| Formula | Case | Theory | Remark | Transition level above valence band (+3/+2) [eV] | Transition level above valence band (+2/+1) [eV] | Transition level above valence band (+1/-1) [eV] |
|---|---|---|---|---|---|---|
| interstitially incorporated Rh in amorphous SrTiO3 | most stable site in each amorphous cell, cell-averaged | r2SCAN+rVV10 on r2SCAN geometries | not checked against measurements; a learned potential made the glass | 1.25 | 1.51 | 2.72 |